Computed values

bilayer of a-ZrO2 on top of a-SiO2, Si atom (bonded to 3 O at 1.61 to 1.65 Å and 1 Si at 2.58 Å; 1.4 Å from the defect's centre; 3.4 Å into the amorphous SiO2 from the interface) at an O vacancy (charge 0; 3.1 Å into the amorphous SiO2 from the interface) in a stack by HSE06 ΔSCF (remark: atoms' shifts narrowly missed their lab check; one small model of the interface; the frozen core made Si's shifts 12% too large in test molecules) -> core-level shift (CLS) of Si 2p from its mean binding energy inside the pristine (defect-free) amorphous SiO2 -0.39 eV
bilayer of a-HfO2 on top of a-SiO2, Si atom (bonded to 4 O at 1.61 to 1.66 Å; bonded to the added O; 0.9 Å into the amorphous SiO2 from the interface) at interstitial O (charge -2; 0.3 Å into the amorphous SiO2 from the interface) in a stack by HSE06 ΔSCF (remark: atoms' shifts narrowly missed their lab check; one small model of the interface; includes a wider rearrangement of the stack; atoms move off their sites; the frozen core made Si's shifts 12% too large in test molecules) -> ΔBE (Si 2p, same atom, with defect minus without) -0.46 eV
nitrided SiO2 on the (0001) and (000-1) faces of 4H-SiC, Si atom (bonded to 4 O at 1.60 to 1.75 Å; 2.5 Å from the defect's centre; 4.6 Å into the amorphous SiO2 from the interface at the Si face (0001) of 4H-SiC) at an O vacancy (charge +2; 5.4 Å into the amorphous SiO2 from the interface at the C face (000-1) of 4H-SiC) in a stack by PBEsol ΔSCF on HSE06 geometries (remark: atoms' shifts narrowly missed their lab check; one small model of the interface; not converged with the cell's size; the frozen core made Si's shifts 12% too large in test molecules) -> ΔBE (Si 2p, same atom, with defect minus without) 1.20 eV, initial-state Si 2p binding energy shift relative to the same atom in the defect-free structure 1.33 eV, final-state (screening) contribution to the Si 2p binding energy shift relative to the same atom in the defect-free structure -0.13 eV
diamond cubic Si (Fd-3m), Ge on Si's site next to Te on Si's site, charge 0, atom: Si with 3 Si at 2.34 Å and 1 Te at 2.63 Å, 2.6 Å from the defect by HSE06 ΔSCF on r2SCAN geometries (remark: such values missed their lab check; one k-point can split like atoms by about 0.3 eV; the frozen core may make Si's shifts 10 to 20% too large; less sure, as charge may have moved towards the hole) -> ΔBE(Si 2p) vs. defect-free bulk 0.26 eV
Si4O5N2 on (001)-oriented Si, Si atom (bonded to 1 O at 1.64 Å and 3 Si at 2.36 to 2.48 Å; 2.5 Å from the defect's centre; 1.1 Å into the Si from the interface) at a regular Si-Si bond with added F (charge -1; 1.0 Å into the Si from the interface) in a stack by PBEsol ΔSCF on HSE06 geometries (remark: atoms' shifts narrowly missed their lab check; one small model of the interface; atoms move off their sites; a bond of the stack has broken; the frozen core made Si's shifts 12% too large in test molecules) -> binding-energy shift of the Si 2p photoemission line from its mean position in the defect-free Si interior 0.47 eV, initial-state component of the Si 2p binding-energy shift, referenced to the average peak position inside the pristine silicon 0.20 eV, screening contribution to the Si 2p binding-energy shift with respect to the average inside the silicon without the defect 0.27 eV
SiO2 on (001)-oriented Si, Si atom (bonded to 3 Si at 2.34 to 2.39 Å; 0.0 Å from the defect's centre; 0.8 Å into the Si from the interface) at a Si dangling bond (backed by three Si, a centre of the Pb family) (charge -1; 0.8 Å into the Si from the interface) in a stack by PBEsol ΔSCF on HSE06 geometries (remark: atoms' shifts narrowly missed their lab check; one small model of the interface; the frozen core made Si's shifts 12% too large in test molecules) -> ΔBE (Si 2p, same atom, with defect minus without) -1.40 eV, initial-state Si 2p binding energy shift relative to the same atom in the defect-free structure -1.12 eV, final-state (screening) contribution to the Si 2p binding energy shift relative to the same atom in the defect-free structure -0.28 eV
(001) silicon with ZrO2 over an interlayer of SiO2, Si atom (bonded to 1 H at 1.48 Å, 2 O at 1.62 to 1.63 Å and 1 Si at 2.38 Å; bonded to the added H; 0.2 Å into the amorphous SiO2 from the Si/SiO2 interface at the channel's upper face) at interstitial H (charge 0; spin moment 1 μB; 1.3 Å into the amorphous SiO2 from the Si/SiO2 interface at the channel's upper face) in a stack by HSE06 ΔSCF (remark: atoms' shifts narrowly missed their lab check; one small model of the interface; the mean of any spin-split line; the frozen core made Si's shifts 12% too large in test molecules) -> ΔBE (Si 2p, same atom, with defect minus without) 0.29 eV
bilayer of a-Al2O3 on top of a-SiO2, Si atom (bonded to 4 O at 1.59 to 1.64 Å; bonded to the added O; 1.8 Å into the amorphous SiO2 from the interface) at interstitial O (charge 0; 0.4 Å into the amorphous SiO2 from the interface) in a stack by r2SCAN ΔSCF on HSE06 geometries (remark: atoms' shifts narrowly missed their lab check; one small model of the interface; includes a wider rearrangement of the stack; atoms move off their sites; a lower structure may be missing; the frozen core made Si's shifts 12% too large in test molecules) -> core-level shift (CLS) of Si 2p from its mean binding energy inside the pristine (defect-free) amorphous SiO2 -0.42 eV
SiO2/Si3N4, added Si atom (bonded to 3 N at 1.76 to 1.79 Å and 1 Si at 2.40 Å; 6.6 Å into the amorphous Si3N4 from the interface) at interstitial Si (charge 0; 6.6 Å into the amorphous Si3N4 from the interface) in a stack by r2SCAN ΔSCF on HSE06 geometries (remark: atoms' shifts narrowly missed their lab check; one small model of the interface; includes a wider rearrangement of the stack; a bond of the stack has broken; the frozen core made Si's shifts 12% too large in test molecules) -> core-level shift (CLS) of Si 2p from its mean binding energy inside the pristine (defect-free) amorphous Si3N4 -1.42 eV
o-Hf0.5Zr0.5O2(100) on a-SiO2, Si atom (bonded to 4 O at 1.56 to 1.66 Å; 3.5 Å from the defect's centre; 0.9 Å into the amorphous SiO2 from the interface) at an O vacancy with 2 Al in place of Hf and Zr beside it (charge +2; 1.2 Å into the orthorhombic Hf0.5Zr0.5O2 from the interface) in a stack by HSE06 ΔSCF (remark: atoms' shifts narrowly missed their lab check; one small model of the interface; the alloy is an ordered stand-in; the frozen core made Si's shifts 12% too large in test molecules) -> ΔBE (Si 2p, same atom, with defect minus without) 0.65 eV
amorphous HfO2 and amorphous SiO2 between TiN(001) electrodes with 1.7 more O per nm², Si atom (bonded to 3 O at 1.64 to 1.65 Å and 1 N at 1.67 Å; bonded to the added N; 3.6 Å into the amorphous SiO2 from the electrode's outer plane) at N on O's site (2.1 Å into the amorphous SiO2 from the electrode's outer plane) in a stack by PBEsol ΔSCF on r2SCAN geometries (remark: atoms' shifts narrowly missed their lab check; one small model of the interface; the stack has a lower, rebuilt form; the shift's zero is unsure by a few tenths of an eV; the frozen core made Si's shifts 12% too large in test molecules) -> shift in the silicon 2p core-electron binding energy from its mean between 3 and 5.5 Å from the metal in defect-free amorphous SiO2 -1.31 eV, initial-state part of the Si 2p XPS chemical shift, measured from the mean line position 3–5.5 Å away from the metal in amorphous SiO2 with the defect absent -0.94 eV, final-state (screening) contribution to the Si 2p binding-energy shift with respect to the mean peak position 3–5.5 Å from the metal in amorphous SiO2 without the defect -0.37 eV
HfSiO4 on (001)-oriented Si, Si atom (bonded to 1 O at 1.78 Å and 2 Si at 2.36 to 2.37 Å; 0.0 Å from the defect's centre; 0.3 Å into the Si from the interface) at a Si dangling bond (backed by two Si and one O) (charge -1; 0.3 Å into the Si from the interface) in a stack by PBEsol ΔSCF on HSE06 geometries (remark: atoms' shifts narrowly missed their lab check; one small model of the interface; the frozen core made Si's shifts 12% too large in test molecules) -> ΔBE (Si 2p, same atom, with defect minus without) -1.24 eV, initial-state Si 2p binding energy shift relative to the same atom in the defect-free structure -0.83 eV, final-state (screening) contribution to the Si 2p binding energy shift relative to the same atom in the defect-free structure -0.41 eV
Al2O3 on (001)-oriented Si, Si atom (bonded to 1 H at 1.59 Å and 3 Si at 2.33 to 2.35 Å; bonded to the added H; 7.0 Å into the Si from the interface) at interstitial H (charge +1; 7.8 Å into the Si from the interface) in a stack by HSE06 ΔSCF (remark: atoms' shifts narrowly missed their lab check; one small model of the interface; the frozen core made Si's shifts 12% too large in test molecules) -> ΔBE (Si 2p, same atom, with defect minus without) 1.13 eV
4H-SiC, Cd_Si center, 4H polytype, charge -2, on the Si site with 4 C at 1.88 to 1.89 Å, atom: Si with 4 C at 1.81 to 1.91 Å, 3.1 Å from the defect by HSE06 ΔSCF on r2SCAN geometries (remark: such values missed their lab check; the frozen core may make Si's shifts 10 to 20% too large) -> Si 2p core-level shift relative to the same site in the perfect crystal -1.00 eV, Si 2p core-level binding energy shift relative to the average over Si sites in the perfect crystal -0.98 eV
Si3N4 on polar Al0.25Ga0.75N surfaces, Si atom (bonded to 3 N at 1.77 to 1.86 Å; 0.0 Å from the defect's centre; 5.2 Å into the amorphous Si3N4 from the interface at the N face (000-1) of Al0.25Ga0.75N) at a Si dangling bond (backed by three N) (charge -1; 5.2 Å into the amorphous Si3N4 from the interface at the N face (000-1) of Al0.25Ga0.75N) in a stack by PBEsol ΔSCF on HSE06 geometries (remark: atoms' shifts narrowly missed their lab check; one small model of the interface; the frozen core made Si's shifts 12% too large in test molecules) -> ΔBE (Si 2p, same atom, with defect minus without) -1.63 eV, initial-state Si 2p binding energy shift relative to the same atom in the defect-free structure -1.24 eV, final-state (screening) contribution to the Si 2p binding energy shift relative to the same atom in the defect-free structure -0.39 eV
SiO2 on strained Si0.75Ge0.25(001) lattice-matched in plane to Si, Si atom (bonded to 3 O at 1.63 to 1.65 Å and 1 Si at 2.52 Å; 1.3 Å from the defect's centre; 4.7 Å into the amorphous SiO2 from the interface) at an O vacancy (charge 0; 5.6 Å into the amorphous SiO2 from the interface) in a stack by HSE06 ΔSCF (remark: atoms' shifts narrowly missed their lab check; one small model of the interface; the alloy is an ordered stand-in; the frozen core made Si's shifts 12% too large in test molecules; includes this model's interface dipole) -> Si 2p core-level shift (CLS) from the mean binding energy inside the Si0.75Ge0.25 in the absence of the defect 3.57 eV
amorphous SiO2 film with TiN(001) top and bottom electrodes and 1.7 × 10¹⁴ cm⁻² of extra oxygen, Si atom (bonded to 3 O at 1.62 to 1.68 Å and 1 Si at 2.46 Å; 1.4 Å from the defect's centre; 3.5 Å into the amorphous SiO2 from the electrode's outer plane) at an O vacancy (3.9 Å into the amorphous SiO2 from the electrode's outer plane) in a stack by PBEsol ΔSCF on r2SCAN geometries (remark: atoms' shifts narrowly missed their lab check; one small model of the interface; the shift's zero is unsure by a few tenths of an eV; the frozen core made Si's shifts 12% too large in test molecules) -> shift in the silicon 2p core-electron binding energy from its mean between 3 and 5.5 Å from the metal in defect-free amorphous SiO2 -1.10 eV, initial-state part of the Si 2p XPS chemical shift, measured from the mean line position 3–5.5 Å away from the metal in amorphous SiO2 with the defect absent -0.35 eV, final-state (screening) contribution to the Si 2p binding-energy shift with respect to the mean peak position 3–5.5 Å from the metal in amorphous SiO2 without the defect -0.75 eV
SiO2/GaN(1-100) stack, Si atom (bonded to 4 O at 1.57 to 1.82 Å; 2.7 Å from the defect's centre; 5.3 Å into the amorphous SiO2 from the interface) at an O vacancy (charge +2; 4.3 Å into the amorphous SiO2 from the interface) in a stack by HSE06 ΔSCF (remark: atoms' shifts narrowly missed their lab check; one small model of the interface; the frozen core made Si's shifts 12% too large in test molecules; not converged with the cell's size) -> ΔBE (Si 2p, same atom, with defect minus without) 2.35 eV
SiO2 on strained Si0.5Ge0.5(001) lattice-matched in plane to Si, Si atom (bonded to 1 H at 1.62 Å, 2 Si at 2.33 to 2.34 Å and 2 Ge at 2.37 to 2.58 Å; bonded to the added H; 8.9 Å into the Si0.5Ge0.5 from the interface) at interstitial H (charge -1; 7.9 Å into the Si0.5Ge0.5 from the interface) in a stack by r2SCAN ΔSCF on HSE06 geometries (remark: atoms' shifts narrowly missed their lab check; one small model of the interface; the alloy is an ordered stand-in; the frozen core made Si's shifts 12% too large in test molecules) -> ΔBE (Si 2p, same atom, with defect minus without) -0.46 eV
Si3N4 on (001)-oriented Si, Si atom (bonded to 1 H at 1.43 Å and 3 N at 1.71 to 1.76 Å; bonded to the added H; 3.6 Å into the amorphous Si3N4 from the interface) at interstitial H (charge -1; 4.6 Å into the amorphous Si3N4 from the interface) in a stack by HSE06 ΔSCF (remark: atoms' shifts narrowly missed their lab check; one small model of the interface; the frozen core made Si's shifts 12% too large in test molecules; includes this model's interface dipole) -> binding-energy shift of the Si 2p photoemission line from its mean position in the defect-free Si interior 1.09 eV